DFT results

With r²SCAN, we obtain for tetragonal Sn2 Ta4 V1 W2 in I4/mmm, No. 139 a shear modulus of 46 GPa and a Young's modulus of 125 GPa.

Calculations on tetragonal ditantalum boride (Ta2B) in I4/mcm, No. 140 with r²SCAN yield a shear modulus of 193 GPa and a Young's modulus of 465 GPa.

With r²SCAN, we obtain for monoclinic Fe1 Mn1 N4 Si2 in Pc, No. 7 a shear modulus of 97 GPa and a Young's modulus of 249 GPa.

Calculations on tetragonal K1 O1 Te2 Zr2 in P4/mmm, No. 123 with r2SCAN+rVV10 yield a shear modulus of 21 GPa and a Young's modulus of 55 GPa.

Calculations on triclinic Bi5 La3 O12 in P1, No. 1 with r2SCAN+U yield a shear modulus of 33 GPa and a Young's modulus of 82 GPa.

Calculations on rhombohedral Cu4 K2 Sn4 Y3 in R-3m, No. 166 with r2SCAN+rVV10 yield a shear modulus of 13 GPa and a Young's modulus of 32 GPa.

Calculations on orthorhombic Bi1 Cs2 Cu1 in Cmcm, No. 63 with r²SCAN yield a shear modulus of 4 GPa and a Young's modulus of 12 GPa.

Calculations on Zr2CuZn2Al in C2/m with PBEsol yield a shear modulus of 69 GPa and a Young's modulus of 175 GPa.

Calculations on rhombohedral Pd1 Te3 in R-3m, No. 166 with r²SCAN yield a shear modulus of 17 GPa and a Young's modulus of 46 GPa.

Calculations on Sc2Te in Pnma with r²SCAN yield a shear modulus of 42 GPa and a Young's modulus of 106 GPa.

With r²SCAN, we obtain for triclinic Pd30 Rh6 Te23 in P1, No. 1 a shear modulus of 29 GPa and a Young's modulus of 78 GPa.

Calculations on Sn3(SO4)2(SeO4)4 in P21/c with r2SCAN+rVV10 yield a shear modulus of 35 GPa and a Young's modulus of 88 GPa.

Calculations on tetragonal As2 Be1 Fe4 in I4/mcm, No. 140 with r²SCAN yield a shear modulus of 68 GPa and a Young's modulus of 171 GPa.

Calculations on hexagonal N2 Ti1 W1 in P6_3/mmc, No. 194 with r²SCAN yield a shear modulus of 164 GPa and a Young's modulus of 423 GPa.

Calculations on triclinic N4 O4 Ti6 Tl1 in P-1, No. 2 with r²SCAN yield a shear modulus of 45 GPa and a Young's modulus of 121 GPa.

With r2SCAN+U, we obtain for cubic Fe3 O8 Rh1 Zn2 in P4_332, No. 212 a shear modulus of 66 GPa and a Young's modulus of 177 GPa.

Calculations on orthorhombic zirconium tetrachloride (ZrCl4) in P2_12_12, No. 18 with r2SCAN+rVV10 yield a shear modulus of 14 GPa and a Young's modulus of 35 GPa.

With PBEsol, we obtain for monoclinic Cs1 S22 Sc13 Se10 Ti6 in P2/m, No. 10 a shear modulus of 13 GPa and a Young's modulus of 32 GPa.

With r²SCAN, we obtain for Cs2NaYI6 in P21/c a shear modulus of 5 GPa and a Young's modulus of 15 GPa.

With r2SCAN+rVV10, we obtain for monoclinic Cl6 In8 S5 Se1 in Cm, No. 8 a shear modulus of 13 GPa and a Young's modulus of 33 GPa.

Calculations on monoclinic Ba1 Ge2 Hf1 O7 in P2_1/c, No. 14 with r²SCAN yield a shear modulus of 35 GPa and a Young's modulus of 88 GPa.

Calculations on monoclinic O13 Si4 V2 in C2, No. 5 with r2SCAN+U yield a shear modulus of 13 GPa and a Young's modulus of 34 GPa.

With r²SCAN, we obtain for monoclinic Ge1 I2 Sr3 in C2/m, No. 12 a shear modulus of 13 GPa and a Young's modulus of 33 GPa.

Calculations on tetragonal Cu1 O4 Tc1 in I4_1/a, No. 88 with r²SCAN yield a shear modulus of 19 GPa and a Young's modulus of 48 GPa.